Computed values

the reaction CH3CCH* → CH3CC* + H* on Ru/Si-terminated CsCl-type RuSi(110); optB88-vdW//rev-vdW-DF2 (remark: not checked against measurements); surface reaction energy ΔE, each adsorbate in its own cell: 0.32 eV
single Pd atom on unsupported 1H-phase WSe2 monolayer with a W vacancy and three of the Se atoms bonded to it also missing, cut from the upper face, adatom arriving from the upper side, at its relaxed position; r2SCAN+rVV10; atoms-in-molecules (AIM) charge on Pd: -0.07 e; m_Hirshfeld(Pd): 0.00 μ_B; net spin moment: 0 μ_B; shortest Pd–Se interatomic distance: 2.44 Å; shortest Pd–W interatomic distance: 2.87 Å